DFT results

Calculations on the reaction HfCl4 → HfCl3* + Cl* at a full inhibitor layer of 1,2,4-triazole (bound by triazole → C2H2N3* + ½ H2; 5.4 per nm²) on clean Cu(111) surface (supercell area of 1.48 nm²) with optB88-vdW//r2SCAN+rVV10 (remark: not checked against measurements; the inhibitors move aside, over an unknown barrier) yield a reaction energy (from the separated reactants to the adsorbed products) of -1.82 eV.
Calculations on CH₃CH(CH₃)OH* dissociation to CH₃CH(CH₂)OH* + H* at the (111) surface of nickel with optB88-vdW//rev-vdW-DF2 (remark: not checked against measurements) yield a reaction energy (each species adsorbed separately) of 0.21 eV.
With PBE0-D3(BJ) on r2SCAN+rVV10 geometries, we obtain for the reaction B-O + H2 → B-H + H-O of one molecule with one B-O bond in borophosphosilicate glass (BPSG) with 3 B and 2 P atoms per 14 Si atoms (Si₂₈B₆P₄O₇₅ cell) (minimum over the sampled bonds of this type) (remark: the same calculation in r2SCAN+rVV10 missed its lab check on reaction energies; the glass is a bond-switching model) a reaction energy (from the free gas and the empty glass, negative if favourable) of 0.32 eV.
With optB88-vdW//rev-vdW-DF2, we obtain for the surface reaction CoH(PF₂)(PF₃)_ads → Co(PF₂)(PF₃)_ads + H_ads on CoAl(110), Al/Co termination (remark: this method puts whole depositions too far uphill) a reaction energy (each species adsorbed separately) of 0.01 eV.
Calculations on the reaction [C6H6N]* + Ru(PhEt)(Et-chd) → [C6H6N]Ru(PhEt)* + Et-chd (Ru(PhEt)(Et-chd) = (1-ethyl-1,4-cyclohexadiene)(ethylbenzene)ruthenium) at a full inhibitor layer of aniline (bound by aniline → C6H6N* + ½ H2; 1.9 per nm²) on clean Ru(0001) surface (supercell area of 1.57 nm²) with optB88-vdW//r2SCAN+rVV10 (remark: not checked against measurements; a spectator ligand has slipped on or left its metal) yield a reaction energy (from the separated reactants to the separated products) of -0.67 eV.
With HSE06-D3(BJ)//r2SCAN+rVV10, we obtain for the reaction SiHCl3(g) → SiCl3* + H* (dissociative adsorption) at two neighbouring rebonded atoms at a step's foot (bare Si and bare Si) on clean Si(001)-2×1 with rebonded SB steps (4.73 nm² cell) (remark: not checked against measurements; a structure isn't fully relaxed; the steps were kept buckled, though a level form with spins is lower in some methods) a reaction energy (from the separated reactants to the product) of -2.85 eV.
With r2SCAN+rVV10//rev-vdW-DF2, we obtain for the surface reaction SiBrI_ads → SiBr_ads + I_ads on C54-type TiSi₂(131) terminated by both Si and Ti atoms (axis convention a < b < c) (remark: not checked against measurements; a bond is so stretched that an adsorbate may be little more than its pieces) a reaction energy (each species adsorbed separately) of 0.56 eV.
With r2SCAN+rVV10, we obtain for the reaction Si-O + HF → Si-F + H-O of one molecule with one Si-O bond in amorphous organosilicate dielectric (SiCOH) containing one -CH3 group per silicon atom (simulated as Si₂₂C₂₂O₃₃H₆₆) (attack at the Si of one SiO3C1 unit, 1.62 Å bond taken as typical, leaving O shared by 2 Si with a bridging angle of 150°) (remark: this method missed its lab check on reaction energies; the glass is a bond-switching model) a reaction energy (from the free gas and the empty glass, negative if favourable) of -0.53 eV.
With r2SCAN+rVV10//rev-vdW-DF2, we obtain for the reaction BC* → B* + C* on Ni/Si-terminated NiSi(111) (remark: not checked against measurements; the surface itself rearranges) a reaction energy (each species adsorbed separately) of -0.04 eV.
Calculations on the reaction CoCp(CO)* → Co(CO)* + (Cp)* on Co/Si-terminated CoSi(100) with r2SCAN+rVV10//rev-vdW-DF2 (remark: this method puts whole depositions too far uphill; the energy of spin polarization is rev-vdW-DF2's; the slab's lower magnetic state isn't used) yield a reaction energy (each species adsorbed separately) of 1.12 eV.
Calculations on the dissociation of adsorbed Al(N(CH₃)₂)2Cl into adsorbed Al(N(CH₃)₂)Cl and N(CH₃)₂ on Al-terminated Al₃Ta(110) with optB88-vdW//rev-vdW-DF2 (remark: this method puts whole depositions too far uphill) yield a reaction energy (each species adsorbed separately) of 0.43 eV.
Calculations on the reaction Ti(CH3C(CH2)CH3)F3* → TiF3* + CH3C(CH2)CH3* on Al-terminated Al3Ti(110) with r2SCAN+rVV10//rev-vdW-DF2 (remark: this method puts whole depositions too far uphill; may include the slab's own magnetism) yield a reaction energy (each species adsorbed separately) of 0.40 eV.